First-principles data

LiBiO3 (R-3c)
functional: PBEsol
remark: without LO-TO splitting
ω_max(Γ): 617 cm^-1